{"formula": "monoclinic Sc6SbAs2S3", "sg": "No. 12", "xc": "r²SCAN", "interband contribution to ε2 at 3 eV": 9.1, "interband contribution to ε2 at 5 eV": 7.9}
{"formula": "V2Zn", "sg": "Fmmm", "xc": "r²SCAN", "interband contribution to ε2 at 0.5 eV": 57, "interband contribution to ε2 at 0.75 eV": 58, "interband contribution to ε2 at 1 eV": 31, "interband contribution to ε2 at 1.25 eV": 26, "interband contribution to ε2 at 1.5 eV": 30, "interband contribution to ε2 at 2 eV": 22}